{"compound": "BaGa2MoS6", "space_group": "C2/c", "method": "DFT-r2SCAN", "magnetic moment per atom [μ_B/atom]": 0.00}
{"compound": "V2RuSi6", "space_group": "Fddd", "method": "DFT-r2SCAN", "magnetic moment per atom [μ_B/atom]": 0.00}
{"compound": "AlNb3O6", "space_group": "R-3c", "method": "DFT-r2SCAN", "magnetic moment per atom [μ_B/atom]": 0.00}
{"compound": "BaHf2O5", "space_group": "Fddd", "method": "DFT-r2SCAN", "magnetic moment per atom [μ_B/atom]": 0.00}
{"compound": "Ni3Ga3Sn4", "space_group": "Im-3m", "method": "DFT-r2SCAN", "magnetic moment per atom [μ_B/atom]": 0.00}
{"compound": "CuAg2P", "space_group": "P63cm", "method": "r²SCAN+rVV10", "magnetic moment per atom [μ_B/atom]": 0.00}
{"compound": "Mn2Co3Ga", "space_group": "P63/mmc", "method": "DFT-r2SCAN", "magnetic moment per atom [μ_B/atom]": 2.13}
{"compound": "HfMnSn2", "space_group": "Pnnm", "method": "DFT-r2SCAN", "magnetic moment per atom [μ_B/atom]": 0.86}
{"compound": "Li4SrIn4Ge4", "space_group": "P-3m1", "method": "DFT-r2SCAN", "magnetic moment per atom [μ_B/atom]": 0.00}
{"compound": "MnCo2Ir", "space_group": "Cmcm", "method": "DFT-r2SCAN", "magnetic moment per atom [μ_B/atom]": 2.17}
{"compound": "Ti5Mn2Pd3", "space_group": "R-3m", "method": "DFT-r2SCAN", "magnetic moment per atom [μ_B/atom]": 0.04}
{"compound": "IrV2O5", "space_group": "Pmn21", "method": "r²SCAN+U", "remark": "the magnetic order is undecided", "magnetic moment per atom [μ_B/atom]": 0.26}
{"compound": "Ca3Mg2As2S2", "space_group": "P-3m1", "method": "DFT-r2SCAN", "magnetic moment per atom [μ_B/atom]": 0.00}
{"compound": "Li8GeO3N2", "space_group": "C2", "method": "DFT-r2SCAN", "magnetic moment per atom [μ_B/atom]": 0.00}
{"compound": "Sr2Nb2O5", "space_group": "P21", "method": "DFT-r2SCAN", "magnetic moment per atom [μ_B/atom]": 0.00}
{"compound": "ordered GaSb0.5As1.5", "space_group": "R3m", "method": "r²SCAN+rVV10", "magnetic moment per atom [μ_B/atom]": 0.00}
{"compound": "W2Ga", "space_group": "Cmcm", "method": "DFT-r2SCAN", "magnetic moment per atom [μ_B/atom]": 0.00}
{"compound": "magnesium selenide", "space_group": "P42/mmc", "method": "DFT-r2SCAN", "magnetic moment per atom [μ_B/atom]": 0.00}
{"compound": "Ba2CaMnSe4", "space_group": "Pnma", "method": "DFT-r2SCAN", "magnetic moment per atom [μ_B/atom]": 0.00}
{"compound": "AlSbSiO6", "space_group": "Pna21", "method": "r²SCAN+rVV10", "magnetic moment per atom [μ_B/atom]": 0.00}
{"compound": "Au5Ge2As3", "space_group": "P1", "method": "r²SCAN+rVV10", "magnetic moment per atom [μ_B/atom]": 0.00}
{"compound": "NiMo2O7", "space_group": "Pbcn", "method": "r²SCAN+U+rVV10", "remark": "the magnetic order is undecided", "magnetic moment per atom [μ_B/atom]": 0.20}
{"compound": "ordered SrMg1.5Hg0.5Bi2", "space_group": "C2/m", "method": "r²SCAN+rVV10", "magnetic moment per atom [μ_B/atom]": 0.00}
{"compound": "zinc-blende lithium bromide", "method": "r²SCAN+rVV10", "magnetic moment per atom [μ_B/atom]": 0.00}
{"compound": "AgAuNb4Br4F24", "space_group": "P-1", "method": "rev-vdW-DF2", "magnetic moment per atom [μ_B/atom]": 0.00}
{"compound": "VAu5BeSb3", "space_group": "P4/mmm", "method": "r²SCAN+rVV10", "remark": "the magnetic order is undecided", "magnetic moment per atom [μ_B/atom]": 0.00}
{"compound": "HfWC2", "space_group": "P63/mmc", "method": "DFT-r2SCAN", "magnetic moment per atom [μ_B/atom]": 0.00}
{"compound": "TiWFe3Be", "space_group": "P63mc", "method": "DFT-PBEsol", "remark": "the magnetic order is undecided", "magnetic moment per atom [μ_B/atom]": 0.00}
{"compound": "MgMoO3", "space_group": "Pnma", "method": "r²SCAN+U", "magnetic moment per atom [μ_B/atom]": 0.00}
{"compound": "NiPdO3", "space_group": "Cmmm", "method": "DFT-r2SCAN", "magnetic moment per atom [μ_B/atom]": 0.04}
{"compound": "TiSi2O5", "space_group": "P-1", "method": "r²SCAN+U", "remark": "the magnetic order is undecided", "magnetic moment per atom [μ_B/atom]": 0.12}
{"compound": "Ca3Sb", "space_group": "P-3m1", "method": "DFT-r2SCAN", "magnetic moment per atom [μ_B/atom]": 0.00}